Task: estimate the r2SCAN+rVV10 result for C₁₃H₁₀N₂O₄ (No. 4).
Answer: 2p orbital population per N atom (occupied states) 2.8 and occupied N 2p band centre relative to the VBM -6.61 eV

Q: What does r2SCAN+rVV10 give for C₁₆H₁₃BrN₂O₄S (No. 2)?
A: The 2p orbital population per C atom (occupied states) is 2.6, the occupied C 2p band centre relative to the VBM is -5.55 eV, the 1s orbital population per H atom (occupied states) is 0.6, the occupied H 1s band centre relative to the VBM is -6.02 eV, the 2p orbital population per O atom (occupied states) is 4.5 and the occupied O 2p band centre relative to the VBM is -4.57 eV.

Q: What does r2SCAN give for YbOs₂Al₁₀ (No. 63)?
A: The 3p orbital population per Al atom (occupied states) is 2.1 and the occupied Al 3p band centre relative to EF is -4.05 eV.

Task: estimate the r2SCAN+rVV10 result for V₂CSe₂ (No. 166).
Answer: 3d orbital population per V atom (occupied states) 3.8, occupied V 3d band centre relative to EF -2.95 eV, 2p orbital population per C atom (occupied states) 3.4, occupied C 2p band centre relative to EF -4.38 eV, 4p orbital population per Se atom (occupied states) 4.3 and occupied Se 4p band centre relative to EF -3.49 eV

Task: estimate the r2SCAN+rVV10 result for C₁₅H₁₆Cl₂N₂Pd (No. 2).
Answer: 2p orbital population per C atom (occupied states) 2.9, occupied C 2p band centre relative to the VBM -5.08 eV, 3p orbital population per Cl atom (occupied states) 5.5 and occupied Cl 3p band centre relative to the VBM -1.94 eV

Task: estimate the r2SCAN result for Cr₃RhP₄ (No. 6).
Answer: 3d orbital population per Cr atom (occupied states) 5.1, occupied Cr 3d band centre relative to EF -2.62 eV, 4d orbital population per Rh atom (occupied states) 8.2, occupied Rh 4d band centre relative to EF -3.77 eV, 3p orbital population per P atom (occupied states) 3.6 and occupied P 3p band centre relative to EF -4.46 eV

Task: estimate the r2SCAN+U result for NiPtGeO₆ (No. 163).
Answer: 4p orbital population per Ge atom (occupied states) 0.8, occupied Ge 4p band centre relative to EF -5.33 eV, 2p orbital population per O atom (occupied states) 4.9 and occupied O 2p band centre relative to EF -3.57 eV

Task: estimate the r2SCAN result for Ni2CuZn5 (I4/mmm).
Answer: 3d orbital population per Ni atom (occupied states) 9.1, occupied Ni 3d band centre relative to EF -1.77 eV, 3d orbital population per Cu atom (occupied states) 9.8, occupied Cu 3d band centre relative to EF -3.36 eV, 3d orbital population per Zn atom (occupied states) 10 and occupied Zn 3d band centre relative to EF -7.79 eV

Task: estimate the r2SCAN result for Ca2Au3ZnGe4 (P-4m2).
Answer: 5d orbital population per Au atom (occupied states) 9.6, occupied Au 5d band centre relative to EF -5.30 eV, 3d orbital population per Zn atom (occupied states) 10, occupied Zn 3d band centre relative to EF -7.59 eV, 4s orbital population per Ge atom (occupied states) 1.7 and occupied Ge 4s band centre relative to EF -8.58 eV

Q: What does r2SCAN give for Mn₂Pt₉Bi (No. 123)?
A: The 3d orbital population per Mn atom (occupied states) is 5.5, the occupied Mn 3d band centre relative to EF is -2.85 eV, the 5d orbital population per Pt atom (occupied states) is 9.0, the occupied Pt 5d band centre relative to EF is -3.33 eV, the 6s orbital population per Bi atom (occupied states) is 1.8 and the occupied Bi 6s band centre relative to EF is -11.27 eV.

Q: What does r2SCAN+rVV10 give for Sr₂PdAu₃Bi₄ (No. 115)?
A: The 4d orbital population per Pd atom (occupied states) is 9.5, the occupied Pd 4d band centre relative to EF is -2.75 eV, the 5d orbital population per Au atom (occupied states) is 9.7, the occupied Au 5d band centre relative to EF is -4.96 eV, the 6s orbital population per Bi atom (occupied states) is 1.9 and the occupied Bi 6s band centre relative to EF is -11.27 eV.

Task: estimate the r2SCAN result for HfNbAg₂Ge₄ (No. 99).
Answer: 4s orbital population per Ge atom (occupied states) 1.4, occupied Ge 4s band centre relative to EF -8.95 eV, 4p orbital population per Ge atom (occupied states) 2.8 and occupied Ge 4p band centre relative to EF -3.53 eV

Task: estimate the r2SCAN result for Li₃CuO₂ (No. 72).
Answer: 3d orbital population per Cu atom (occupied states) 9.6, occupied Cu 3d band centre relative to the VBM -2.59 eV, 2p orbital population per O atom (occupied states) 5.4 and occupied O 2p band centre relative to the VBM -4.20 eV

Task: estimate the r2SCAN result for ordered ScHf₁.₅Zr₀.₅N₃ (No. 12).
Answer: 3d orbital population per Sc atom (occupied states) 1.6, occupied Sc 3d band centre relative to EF -4.18 eV, 5d orbital population per Hf atom (occupied states) 2.3, occupied Hf 5d band centre relative to EF -4.81 eV, 4d orbital population per Zr atom (occupied states) 2.5 and occupied Zr 4d band centre relative to EF -4.22 eV

Q: What does r2SCAN+rVV10 give for CsKCd2Cl6 (Cmcm)?
A: The 3p orbital population per Cl atom (occupied states) is 5.7 and the occupied Cl 3p band centre relative to the VBM is -1.23 eV.

Q: What does r2SCAN+rVV10 give for RbAgZnTe₂ (No. 67)?
A: The 5s orbital population per Te atom (occupied states) is 1.9, the occupied Te 5s band centre relative to the VBM is -10.70 eV, the 5p orbital population per Te atom (occupied states) is 5.0 and the occupied Te 5p band centre relative to the VBM is -1.96 eV.

Task: estimate the r2SCAN+U result for Sr2NiMoO6 (P21/c).
Answer: 3d orbital population per Ni atom (occupied states) 8.2, occupied Ni 3d band centre relative to the VBM -2.39 eV, 4d orbital population per Mo atom (occupied states) 3.3, occupied Mo 4d band centre relative to the VBM -4.41 eV, 2p orbital population per O atom (occupied states) 5.1 and occupied O 2p band centre relative to the VBM -2.33 eV

Task: estimate the r2SCAN+rVV10 result for Cs3BaGe2Cl9 (P-3m1).
Answer: 5p orbital population per Cs atom (occupied states) 6.0, occupied Cs 5p band centre relative to the VBM -8.17 eV, 5p orbital population per Ba atom (occupied states) 6.0, occupied Ba 5p band centre relative to the VBM -12.40 eV, 4s orbital population per Ge atom (occupied states) 1.9 and occupied Ge 4s band centre relative to the VBM -6.24 eV

Task: estimate the r2SCAN+rVV10 result for CsVS₂ (No. 15).
Answer: 5p orbital population per Cs atom (occupied states) 6.0, occupied Cs 5p band centre relative to the VBM -9.08 eV, 3d orbital population per V atom (occupied states) 3.9, occupied V 3d band centre relative to the VBM -2.16 eV, 3p orbital population per S atom (occupied states) 4.8 and occupied S 3p band centre relative to the VBM -3.53 eV

Q: What does r2SCAN+rVV10 give for Y₂Se₃ (No. 11)?
A: The 4d orbital population per Y atom (occupied states) is 1.7, the 4p orbital population per Se atom (occupied states) is 4.7 and the occupied Se 4p band centre relative to the VBM is -1.75 eV.

Task: estimate the r2SCAN result for Cu₂CdO₄ (No. 88).
Answer: 3d orbital population per Cu atom (occupied states) 9.0, occupied Cu 3d band centre relative to the VBM -3.21 eV, 4d orbital population per Cd atom (occupied states) 9.9, occupied Cd 4d band centre relative to the VBM -6.45 eV, 2p orbital population per O atom (occupied states) 5.0 and occupied O 2p band centre relative to the VBM -3.08 eV

Task: estimate the r2SCAN result for LaIrAsO (No. 129).
Answer: 5d orbital population per La atom (occupied states) 1.4, occupied La 5d band centre relative to EF -4.63 eV, 4f orbital population per La atom (occupied states) 0.2, occupied La 4f band centre relative to EF -3.65 eV, 5d orbital population per Ir atom (occupied states) 7.9 and occupied Ir 5d band centre relative to EF -3.80 eV

Q: What does r2SCAN+U give for NiPdAu₂O₄ (No. 12)?
A: The 2p orbital population per O atom (occupied states) is 5.0 and the occupied O 2p band centre relative to EF is -4.98 eV.

Q: What does r2SCAN give for K₂Li₂US₄ (No. 12)?
A: The 3p orbital population per K atom (occupied states) is 6.0, the occupied K 3p band centre relative to the VBM is -14.62 eV, the 6d orbital population per U atom (occupied states) is 2.4, the 5f orbital population per U atom (occupied states) is 2.9, the occupied U 5f band centre relative to the VBM is -1.13 eV and the 3p orbital population per S atom (occupied states) is 4.9.